Simulation summary

Sm2MnAlO6 in P21/c / r²SCAN+U / density 7.14 g/cm³ / energy above competing phases 31 meV/atom
monoclinic ScTiCo<sub>2</sub>Si<sub>2</sub> in P2<sub>1</sub>/m / DFT (r2SCAN) / density 5.37 g/cm³ / cohesive energy 5.34 eV/atom / states at Fermi level 0.297 per eV per atom
trigonal Sb<sub>2</sub>(PO<sub>4</sub>)<sub>2</sub>(P<sub>2</sub>O<sub>7</sub>) in P-3 / r²SCAN+rVV10 / density 3.81 g/cm³ / energy above competing phases 30 meV/atom / cohesive energy 4.99 eV/atom
tetragonal CsLaIr<sub>4</sub>Ge<sub>2</sub>Si<sub>2</sub> in P4mm / DFT (r2SCAN) / density 9.53 g/cm³ / energy above competing phases 164 meV/atom / cohesive energy 5.63 eV/atom / states at Fermi level 0.43 per eV per atom
trigonal Sc<sub>12</sub>Hf<sub>6</sub>Ti<sub>6</sub>C<sub>17</sub> in P-3m1 / DFT (r2SCAN) / density 5.92 g/cm³ / energy above competing phases 63 meV/atom / cohesive energy 6.73 eV/atom / states at Fermi level 0.37 per eV per atom
AlPaBr4Cl4 in I-4 / DFT (r2SCAN) / density 3.68 g/cm³ / energy above competing phases 25 meV/atom / cohesive energy 3.76 eV/atom
monoclinic hafnium pyroarsenate in P2<sub>1</sub> / DFT (r2SCAN) / density 4.74 g/cm³ / energy above competing phases 18 meV/atom / cohesive energy 5.26 eV/atom
tetragonal LiNbN<sub>2</sub> in I-42d / DFT (r2SCAN) / density 4.05 g/cm³ / cohesive energy 5.44 eV/atom
rhombohedral Pt<sub>4</sub>In<sub>3</sub>Ge<sub>4</sub> in R-3m / DFT (LDA) / density 11.48 g/cm³ / energy above competing phases 94 meV/atom / states at Fermi level 0.30 per eV per atom
rhombohedral HfMo<sub>6</sub>S<sub>14</sub>Br<sub>6</sub>Cl<sub>6</sub> in R-3m / r²SCAN+D4 / density 3.72 g/cm³ / energy above competing phases -6 meV/atom
hexagonal Lu<sub>5</sub>Si<sub>3</sub>C in P6<sub>3</sub>/mcm / DFT (r2SCAN) / density 8.94 g/cm³ / energy above competing phases 29 meV/atom / cohesive energy 5.53 eV/atom / states at Fermi level 0.59 per eV per atom
KSr2NClF in P3m1 / DFT (r2SCAN) / density 3.60 g/cm³ / cohesive energy 3.99 eV/atom
tetragonal CsAg<sub>2</sub>S<sub>2</sub> in I4/mmm / DFT (r2SCAN) / density 5.32 g/cm³ / energy above competing phases 84 meV/atom / states at Fermi level 0.74 per eV per atom
triclinic Mg<sub>15</sub>BeSnSi<sub>15</sub>As<sub>24</sub>P<sub>8</sub> in P1 / r²SCANh / density 3.40 g/cm³ / energy above competing phases 18 meV/atom
monoclinic lithium metavanadate in P2<sub>1</sub>/c / r²SCAN+U / density 3.01 g/cm³ [measured: LiVO3 (monoclinic, C2/c): density 3.0005 g/cm³]
rhombohedral SrMo<sub>2</sub>O<sub>7</sub> in R-3m / DFT (r2SCAN) / density 2.37 g/cm³ / energy above competing phases 71 meV/atom / cohesive energy 5.71 eV/atom
rhombohedral In<sub>9</sub>Ga<sub>4</sub>BiP<sub>12</sub> in R3 / DFT (r2SCAN) / density 4.88 g/cm³ / energy above competing phases 31 meV/atom / cohesive energy 3.29 eV/atom
Ta6In3C4 in R3m / DFT (r2SCAN) / density 12.70 g/cm³ / energy above competing phases 21 meV/atom / cohesive energy 7.09 eV/atom / states at Fermi level 0.32 per eV per atom
HfTiPbN in P-6m2 / DFT (r2SCAN) / density 11.39 g/cm³ / energy above competing phases 101 meV/atom / cohesive energy 5.64 eV/atom / states at Fermi level 0.58 per eV per atom
hexagonal Cs<sub>2</sub>Au<sub>3</sub>Si<sub>4</sub>O<sub>8</sub> in P6/mmm / DFT (r2SCAN) / density 5.19 g/cm³ / energy above competing phases 74 meV/atom / cohesive energy 5.33 eV/atom / states at Fermi level 0.12 per eV per atom
monoclinic Na<sub>4</sub>CuAgBi<sub>2</sub> in C2/m / r²SCAN+rVV10 / density 5.50 g/cm³ / energy above competing phases 55 meV/atom / cohesive energy 2.41 eV/atom
rhombohedral ordered Ga<sub>0.5</sub>Al<sub>0.5</sub>S in R3m / r²SCAN+rVV10 / density 3.09 g/cm³ / energy above competing phases 78 meV/atom / cohesive energy 4.14 eV/atom
tetragonal Ni<sub>11</sub>Ru<sub>11</sub>Al<sub>20</sub>Te<sub>2</sub> in P-4m2 / DFT (r2SCAN) / density 7.45 g/cm³ / energy above competing phases 137 meV/atom / cohesive energy 5.07 eV/atom / states at Fermi level 0.30 per eV per atom
Ta7Se2S in P4/nmm / r²SCAN+rVV10 / density 13.32 g/cm³ / energy above competing phases 19 meV/atom / states at Fermi level 0.58 per eV per atom